First-principles data

crystal  space group  system  theory  remark  result
vacancy-compensated Gd-doped Pca2₁ HfO₂, Gd on 6.25% of cation sites and vacancies on 1.56% of O sites  -  (001) thin film under -2% biaxial strain, one quasirandom Hf₃₀Gd₂O₆₃ supercell  r2SCAN+rVV10  not checked against measurements  one third of the trace of the static dielectric tensor at fixed strain 20.0; out-of-plane static relative permittivity of the film, strain-clamped 21.8; average ion-clamped dielectric constant ε∞ 4.71; long-axis (a) static dielectric constant, strain-clamped 17.6; ε22^S (static) 20.6; polar-axis (c) static dielectric constant, strain-clamped 21.8
O-site vacancy in the amorphous phase of Ga₂O₃  -  structure 4, 180 atoms per cell  HSE06 (relaxed in HSE06) + transition-state theory with r2SCAN prefactors  a learned potential made the glass; not checked against measurements; corrected for the glass's own relaxation; a lower path may be missing  log₁₀ Dq (cm² s⁻¹), q = +2, at 100 °C -21.9; log₁₀ Dq (cm² s⁻¹), q = +2, at 200 °C -17.6; log₁₀ Dq (cm² s⁻¹), q = +2, at 300 °C -14.9; log₁₀ Dq (cm² s⁻¹), q = +2, at 400 °C -13.0
Ir(111), with a quarter layer of O in fcc hollows (2×2)  -  B atom (bonded to 3 Cl, and to O of the surface) of intact adsorbed BCl3, coverage 0.98 per nm²  r2SCAN ΔSCF on r2SCAN+rVV10 geometries  its lab check passed, but had no case like this; partly dissociated, with a bond stretched by over 18%; a bond of the surface opens  B 1s binding energy (referenced to the Fermi level, calibrated to one measured line) 191.11 eV
substitutional defect I_Se in an unsupported InSe sheet one monolayer thick  -  -  HSE06  a shallow level, mostly set by the cell's size; depends on the cell's size; such values missed their lab check  ε(0/+) − Ev 1.89 eV; Ec − ε(0/+) 0.38 eV; vacuum-aligned ε(+1/0) -4.54 eV
clean (100)-oriented TiN surface  -  reaction RuCp2 → C10H9Ru* + H* (by C-H scission, on the surface's metal atoms; RuCp2 = bis(cyclopentadienyl)ruthenium) at a full inhibitor layer of bis(dimethylamino)dimethylsilane (bound by SiMe2(NMe2)2 → SiC4H12N* + C2H6N*; 1.1 per nm²), less one molecule per cell,, A = 1.78 nm², P = 10 Pa  transition-state theory on optB88-vdW//r2SCAN+rVV10  not checked against measurements; an unconfirmed saddle; with estimated vibrations  Arrhenius activation energy for reaction from the adsorbed state (250 °C) 0.87 eV; log10 k_fwd (k_fwd in s⁻¹, adsorbed reactant) at 250 °C 4.4; lg of the reactive collision probability at the surface at 250 °C -4.4
the reaction AlF* + H* → Al* + HF* on Al/Co-terminated CoAl(110)  -  -  rev-vdW-DF2  this method missed its lab check; the top lies below the separated reactants or products  energy barrier measured from the isolated adsorbed reactants 2.70 eV
peroxide defect formed by hole self-trapping (charge state +2) in amorphous In-Ga-Zn-O (In:Ga:Zn = 1:3:2)  -  on atoms within a few Å of an O site at the top of the valence band, originally bonded to Ga at 1.91 Å, Zn at 1.94 Å, In at 2.02 Å, Fermi level at the conduction band minimum, against the perfect film  r²SCAN  a learned potential made the glass; not checked against measurements, and a related check on crystals missed; one site in one model; the holes would rather be in the valence band  E_form, charge state +2 4.06 eV
P at the (20-21)[1-210] symmetric tilt grain boundary in hcp Ru  -  substituting for Ru, 4.18 solute atoms per nm²  PBEsol + Landauer transport  the same calculation in r2SCAN missed its lab check on pure metals' clean boundaries; may not be converged  RA_doped − RA_clean 0.226 fΩ m²; specific resistance (resistance × area) 0.698 fΩ m²; mean reflection coefficient for electrons 51.1 %; area-normalized Landauer conductance 0.7311 ×10¹⁵ S/m²
transition state of the gas-phase protolysis Si(CH3)3(N(CH3)2) + CH3OH → Si(CH3)2(N(CH3)2)(OCH3) + CH4  -  via the spin-singlet route  ωB97X-D3(BJ)  -  r(H–C) for the bond being formed 1.48 Å; Mayer bond order of the developing hydrogen–carbon bond 0.38
Ba7Al4Ge9  Fmm2  r2SCAN structure, axes c < a < b  LAK + Boltzmann transport with a constant relaxation time  the same calculation in r2SCAN missed its lab check on Hall coefficients for a constant mean free path; so anisotropic that a polycrystal's value can lie far from the mean  ordinary RH at 295 K (H ∥ a, low-field limit, negative if electron-like) 9.44 ×10⁻¹⁰ m³/C; weak-field ordinary Hall coefficient at 295 K with the magnetic field along the b axis 4.91 ×10⁻¹⁰ m³/C; low-field ordinary Hall coefficient RH at 295 K for B ∥ c -55.7 ×10⁻¹⁰ m³/C; orientation-averaged normal Hall coefficient at 295 K (low field, negative for n-type conduction) -13.8 ×10⁻¹⁰ m³/C
In-Zn-O in the amorphous phase (In:Zn at. ratio 1:1)  -  Zn atom (neighbours O at 1.82, 1.85 and 1.91 Å; nearest metal Zn at 2.94 Å; 3.29 Å from the defect) at an O vacancy (charge +2; the missing O was bonded to 3 In and 1 Zn; nearest metals Zn at 2.1 Å, In at 2.4 Å, In at 2.6 Å, In at 2.7 Å and Zn at 2.8 Å)  HSE06 ΔSCF on r2SCAN geometries  not checked against measurements; a learned potential made the glass; without the cell's charged background, about 0.2 eV higher per unit of positive charge  Zn 2p core-level shift (CLS) from the mean Zn binding energy in the pristine film 0.44 eV
polar orthorhombic Hf₀.₅Zr₀.₅O₂ (space group 29) with a cation-site Ti fraction of 6.25%  -  ε = +1% (biaxial), (001) film, Hf₁₅Zr₁₅Ti₂O₆₄ SQS supercell, uniform P reversal, oxygen moving across the cation planes via a Pbcm structure  PBEsol  the same calculation in r2SCAN+rVV10 missed its lab check; real films switch at far lower fields  intrinsic Ec from the steepest slope of the path (forward) 15.1 MV/cm; backward intrinsic coercive field (maximum-slope estimate from the switching path) 15.2 MV/cm
HfO2 on GaN(0001)  -  O atom (bonded to 5 Hf at 2.14 to 2.74 Å; 3.2 Å into the amorphous HfO2 from the interface at the N face (000-1) of GaN) in a stack  HSE06 ΔSCF  atoms' shifts narrowly missed their lab check; one small model of the interface  ΔEB(O 1s) referenced to the average line position inside the a-HfO₂ layer -0.26 eV
a-Al₂O₃ with an OH site density of 7.2 sites/nm²  -  H2O adsorbed on a full inhibitor layer of ethanol (bound by EtOH + OH* → C2H5O* + H2O; 5.4 per nm²), cell footprint 1.11 nm²  r2SCAN+rVV10  one patch of a glass that a learned potential made; the reference surface relaxed to a lower form; the slab has a lower form  d_min(O_molecule–H_surface) 1.83 Å; d_min(H_molecule–O_surface) 1.96 Å; q_Bader of the adsorbed molecule -0.03 e
In-Zn-O in the amorphous phase (In:Zn at. ratio 2:1)  -  O atom (bonded to 3 In; 3.70 Å from the defect) at an O vacancy holding one H (charge +1; as H on metal; the missing O was bonded to 4 In; nearest metals In at 2.1 Å, In at 2.2 Å, In at 2.6 Å, In at 3.0 Å and In at 3.5 Å)  r²SCAN  not checked against measurements; a learned potential made the glass; without the cell's charged background, about 0.2 eV higher per unit of positive charge; with the core hole its sign may differ  initial-state O 1s core-level binding energy shift relative to the O average in the defect-free film -0.30 eV; initial-state oxygen 1s core-electron binding energy minus that of the same atom without the defect 0.17 eV
the product complex of the gas-phase reaction WF6 + Si(OH)(CH3)(OSiH3)2 → W(OSi(CH3)(OSiH3)2)F5 + HF  -  singlet; second reactant: a molecular model of a silanol beside a methyl; surface modeled: a low-k organosilicate  r2SCAN-D4//ωB97X-D3(BJ)  not checked against measurements  enthalpy at 298 K with respect to the infinitely separated reactants -43.6 kJ/mol